Simulation summary

crystal; space group; case; functional; remark; result
a-In–Ga–Zn–O with cation ratio In:Ga:Zn = 2:1:2; -; "O atom (bonded to 2 Ga and 1 Zn; 2.65 Å from the defect) at an O vacancy holding one H (charge +1; as H on metal; the missing O was bonded to 2 In and 1 Zn; nearest metals In at 2.0 Å, Zn at 2.1 Å, In at 2.1 Å, Zn at 2.9 Å and Ga at 3.6 Å)"; HSE06 on r²SCAN geometries; "such values missed their lab check; a learned potential made the glass"; ¹⁷O quadrupolar coupling constant C_Q 6.21 MHz
LiF (bulk); Fm-3m; etch reaction LiF(s) + 2 CH3CN(g) → LiF(CH3CN)2(g); r²SCAN+rVV10; -; overall reaction energy per removed atom 1.50 eV
amorphous oxide of Ga and Zn in the atomic ratio 5:1; -; "O atom (bonded to 2 Ga and 1 Zn; 2.95 Å from the defect) at an O vacancy (charge +2; the missing O was bonded to 3 Ga; nearest metals Ga at 1.9 Å, Ga at 2.8 Å, Ga at 2.9 Å, Ga at 3.1 Å and Ga at 3.6 Å)"; LAK on r²SCAN geometries; "such values missed their lab check; a learned potential made the glass; includes a lasting rearrangement of the glass"; ¹⁷O quadrupolar coupling constant C_Q 4.06 MHz
zinc-blende ZnSe; F-43m; Cd on Zn's site; DD-RSH-CAM; -; "shortest Cd–Se separation, defect charge 0 2.57 angstrom; Cd displacement from the ideal lattice site, charge state 0 0.04 angstrom"